Calculated properties

According to r²SCAN, the Σ37 (743)[-111] symmetric tilt grain boundary in bcc Mo (remark: not checked against measurements; may depend on the cell's size) has an ideal work of separation of 4.85 J/m². According to PBEsol on rescaled r2SCAN geometries, O trapped at a vacancy of B in TiB2 (P6/mmm) (O next to 1 B) (remark: not checked against measurements) has an Eb of interstitial O to the vacancy (no ZPE, Eb > 0 for attraction) of 3.35 eV and an O–vacancy binding energy (relative to interstitial O, positive for attraction, with r2SCAN ZPE correction) of 3.38 eV. At the RPBE//rev-vdW-DF2 level, the reaction SiClOCH(CH3)2* → SiOCH(CH3)2* + Cl* on Si-terminated C54-TiSi2(111) shows an ETS − EIS, with the adsorbed reactant as initial state of 0.79 eV. According to r2SCAN+rVV10, the reaction Si-H* + aniline → Si-NHPh* + H2 on (2×1)-reconstructed Si(100) with each dimer capped by one OH and one H (OH groups all on the same side of the row) (cell footprint 1.18 nm²) (remark: not checked against measurements) has a reaction energy with the products still adsorbed, referenced to the separated reactants of -0.39 eV, a ΔE_rxn (separated reactants → separated products) of -0.31 eV, an overall reaction energy, separated reactants to separated products (annealed surface) of -0.50 eV and a desorption energy of the gaseous by-product of 0.08 eV. According to transition-state theory on rev-vdW-DF2//r2SCAN+rVV10, the reaction O-H* + HfCpCl3 → O-HfCl3* + CpH (HfCpCl3 = trichloro(cyclopentadienyl)hafnium) at a full inhibitor layer of acetic acid (bound by AcOH + OH* → C2H3O2* + H2O; 3.4 per nm²), less one molecule per cell, on amorphous SiO2 surface bearing 4.1 OH groups per nm² (1.45 nm² slab cell, gas phase at 10 Pa) (remark: not checked against measurements; one patch of a glass that a learned potential made; the slab has a lower form; with estimated vibrations) has a log10(k/s⁻¹) from the adsorbed state at 250 °C of -1.7. At the PBEsol + Landauer transport level, Co at the [1-10]-tilt Σ11 (113) symmetric grain boundary in fcc Rh (substitutional at Rh site, 1.19 solute atoms/nm²) (remark: the same calculation in r2SCAN missed its lab check on pure metals' clean boundaries; what a magnetic solute adds depends strongly on the functional; may not be converged) shows a specific resistance, ↑ spin channel only of 0.463 fΩ m² and a spin-resolved specific resistance (spin down) of 0.430 fΩ m². At the RPBE//rev-vdW-DF2 level, PF3 on the (0001) surface of ruthenium precovered with 2.5 iodine atoms per nm² (1.59 nm² of surface per periodic cell) (remark: the same calculation in rev-vdW-DF2 missed its lab check on clean surfaces; the layer rearranges into a lower form than its reference; the search may have missed a lower arrangement of the layer) shows an adsorption energy, with more negative values meaning stronger binding of -1.20 eV. According to DFT-LDA, polar orthorhombic (Pca21) Hf0.5Zr0.5O2 with Ge on 6.25% of the cation sites (stress-free, one quasi-random Hf15Zr15Ge2O64 cell, single domain, axis 1 the long one and 3 along the polarization as counted from fluorite) (remark: not checked against measurements; uncertain, as one strain is very soft) has a piezoelectric strain coefficient d33 of -2.7 pm/V, a piezoelectric strain coefficient d31 of -3.4 pm/V, a piezoelectric strain coefficient d32 of -2.2 pm/V, a piezoelectric strain coefficient d15 of -3.8 pm/V and a piezoelectric strain coefficient d24 of 10.8 pm/V.